DFT results

RPBE predicts that the Σ83 (735)[11-2] symmetric tilt grain boundary in CsCl-type IrAl (remark: not checked against measurements) has an EGB of 1.298 J m⁻².